Task: estimate the r2SCAN result for a neutral vacant O site (site 4 of 8) in LiNb₃O₈ (space group P1) (relative to the pure elements, supercell of 36 atoms).
Answer: E_form 5.30 eV

Q: What does LAK give for a neutral Sb vacancy in Zr4AlC2Sb (space group P-6m2) (32-atom cell, from the pure elements) (remark: doubtful: it includes the strain energy of another functional's geometry)?
A: The E_form is 1.46 eV.